formula	case	functional	remark	result
a-SiO2 with an OH site density of 4.1 sites/nm²	reaction C4H12NOSi* + H* → C4H13NOSi at a full inhibitor layer of bis(dimethylamino)dimethylsilane (bound by SiMe2(NMe2)2 + H* → SiC4H12N* + C2H7N; 2.1 per nm²), supercell area of 1.45 nm²	transition-state theory on ωB97M-V//r2SCAN+rVV10	r2SCAN+rVV10 missed its lab check on layers' densities and losses; one patch of a glass that a learned potential made; the adsorbed product is no minimum; the slab has a lower form	Arrhenius activation energy of desorption of the gaseous product (250 °C) 0.60 eV; log10 of the rate constant of desorption of the gaseous product in s⁻¹ (250 °C) 12.1
a-HfO2 with an OH site density of 6.7 sites/nm²	reaction O-H* + Hf(MeCp)2Me(OMe) → O-Hf(MeCp)2Me* + MeOH (Hf(MeCp)2Me(OMe) = methoxo(methyl)bis(methylcyclopentadienyl)hafnium) at a full inhibitor layer of bis(dimethylamino)dimethylsilane (bound by SiMe2(NMe2)2 + H* → SiC4H12N* + C2H7N; 1.7 per nm²), supercell area 1.19 nm², p_gas = 10 Pa	transition-state theory on optB88-vdW//r2SCAN+rVV10	not checked against measurements; a product has no bond to the surface, and might desorb; a surface atom is drawn up, over an unknown barrier; one patch of a glass that a learned potential made; with estimated vibrations	Arrhenius activation energy of desorption of the gaseous product (250 °C) 0.90 eV; log10 of the rate constant of desorption of the gaseous product in s⁻¹ (250 °C) 7.0
amorphous Si3N4 with 4.3 NH2 and 4.3 NH per nm²	reaction N-H* + MoCl5 → N-MoCl4* + HCl at a full inhibitor layer of acetic acid (bound by AcOH + NH2* → C2H3O2* + NH3; 4.3 per nm²), less one molecule per cell,, 1.16 nm² cell, gas at 10 Pa	transition-state theory on HSE06-D3(BJ)//r2SCAN+rVV10	not checked against measurements; its edge-sharing tetrahedra may be unusually reactive; one patch of a glass that a learned potential made; the by-product is still bonded; the slab has a lower form; with estimated vibrations	Arrhenius activation energy of desorption of the gaseous product (400 °C) 0.55 eV; log10 of the rate constant of desorption of the gaseous product in s⁻¹ (400 °C) 11.9
a-Al2O3 with an OH site density of 7.2 sites/nm²	reaction O-H* + HfCpCl3 → O-Hf(C5H5)Cl2* + HCl (HfCpCl3 = trichloro(cyclopentadienyl)hafnium), supercell area 1.11 nm², p_gas = 10 Pa	transition-state theory on ωB97M-V//r2SCAN+rVV10	not checked against measurements; one patch of a glass that a learned potential made; other bonds change too; the slab has a lower form; with estimated vibrations	Arrhenius activation energy of desorption of the gaseous product (250 °C) 0.45 eV; log10 of the rate constant of desorption of the gaseous product in s⁻¹ (250 °C) 11.0